At the WC level, a 2D sheet of ZrS<sub>2</sub> (uniaxial strain of +1.5% parallel to the shortest primitive vector, no Poisson relaxation) (remark: without LO-TO splitting) shows a top zone-centre optical mode of 336 1/cm. At the PBEsol level, Mg2CdZn3O6 (Cm) (-1.5% uniaxial strain along [001]) (remark: without LO-TO splitting) shows a top zone-centre optical mode of 576 1/cm. According to rigid-ion Morse (force field), ordered Sn<sub>0.5</sub>Ge<sub>0.5</sub>O<sub>2</sub> (#65) ((001) plane strained biaxially by -1%) (remark: without LO-TO splitting) has a top zone-centre optical mode of 941 1/cm. According to MACE-MPA-0 (machine-learned potential), ordered Ca<sub>0.5</sub>Sr<sub>0.5</sub>SnO<sub>3</sub> (#121) (remark: without LO-TO splitting) has a top zone-centre optical mode of 726 1/cm. According to r2SCAN+D3(BJ), ordered In<sub>0.5</sub>Ga<sub>0.5</sub>Se (#160) (at a pressure of 6 GPa) (remark: without LO-TO splitting) has a top zone-centre optical mode of 294 1/cm. At the PET-OMAD-S (machine-learned potential) level, ordered Ta<sub>0.5</sub>Nb<sub>0.5</sub>P (#6) (remark: without LO-TO splitting) shows a top zone-centre optical mode of 423 1/cm. At the MACE-MPA-0 (machine-learned potential) level, Pb3Hg2Se5 (C2/m) (remark: without LO-TO splitting) shows a top zone-centre optical mode of 134 1/cm. At the PBE level, In2AlP3 (P3m1) (remark: without LO-TO splitting) shows a top zone-centre optical mode of 416 1/cm.